Calculated properties

Task: estimate the DFT (PBE) result for hexagonal ReFeAs (space group P-62m, #189).
Answer: magnetic moment 0.09 Bohr magnetons per atom

Q: What does PBE+U give for orthorhombic ZnVCrO4 (space group Imma, #74)?
A: The magnetic moment is 0.00 Bohr magnetons per atom.

Q: What does WC give for an atomically thin sheet of nickel oxide (+1.2% uniaxial strain in its plane, at right angles to a shortest lattice vector)?
A: The magnetic moment is 0.54 Bohr magnetons per atom.

Q: What does DFT (PBE) give for monoclinic Li2CoGeO4 (space group P2/m, #10) (+2% uniaxial strain along [010])?
A: The magnetic moment is 0.38 Bohr magnetons per atom.